First-principles data

When the gas-phase abstraction Al(CH3)2Cl + H → Al(CH2)(CH3)Cl + H2 is calculated with ωB97X-D3(BJ), the Al Hirshfeld charge (first product) is 0.55 e, the length of the new H-H bond in the second product is 0.76 angstrom and the MBO(H–H) for the new bond in product 2 is 1.00.